First-principles data

Crystal	System	Method	Remark	log10(k<sub>f</sub>/s⁻¹) at 200 °C	log10(k<sub>f</sub>/s⁻¹) at 300 °C	log10(k<sub>f</sub>/s⁻¹) at 400 °C	log10 of the reactive sticking coefficient at 300 °C, neglecting site blocking by the layer
formation of Rh(CH<sub>2</sub>CHCH<sub>2</sub>)(CO)* and CO* from Rh(CH<sub>2</sub>CHCH<sub>2</sub>)(CO)<sub>2</sub>* on rhodium (211) precovered with NH at an areal density of 7.5 × 10¹⁴ cm⁻²	surface cell area 1.07 nm²	harmonic transition-state theory on rev-vdW-DF2	this method missed its lab check on clean surfaces' barriers; the layer rearranges into a higher form than its reference, and a lower one may exist; an earlier saddle may be higher; may be too fast, as any rise to the separated fragments isn't counted	11.6	11.8	11.9	0.0